W(110) (clean surface), surface W atom (bonded to H and 10 W, and to C of the adsorbate; 0.1 Å above the adsorbate-free surface's top heavy atom; one of 2 alike) beside reacted SiH3(NiPr2) (split into C6H16NSi (on W) and H (on W)), adsorbed at an areal density of 0.88/nm²
functional: r2SCAN on r2SCAN+rVV10 geometries
remark: other products may be lower
atoms-in-molecules (AIM) charge on W in the ground state: 0.43 e
final-state Bader charge of W, including the core-hole charge: -0.16 e
initial-state W 4f7/2 CLS range over like atoms (max − min): 0.10 eV